Calculated properties

r2SCAN on HSE06 geometries run on Si, substitutional Fe (Fe_Si), charge +1, spin 3/2, about Cs symmetry, nucleus: Si with 4 Si at 2.36 to 2.37 Å, 5.98 Å from the atom with the most spin, mean of 2 alike (remark: not fully relaxed; another electronic state than HSE06's; may be spin-contaminated; sensitive to the k-mesh) finished: ∫(ρ↑ − ρ↓) dV over the atom's Voronoi cell = -0.006 electrons
r2SCAN on HSE06 geometries run on alpha-quartz SiO2 (P3221), C on Si's site next to Mg on Si's site, charge -1, spin 1/2, about C1 symmetry, nucleus: Si with 4 O at 1.60 to 1.66 Å, 1.66 Å from the atom with the most spin finished: ∫(ρ↑ − ρ↓) dV over the atom's Voronoi cell = -0.006 electrons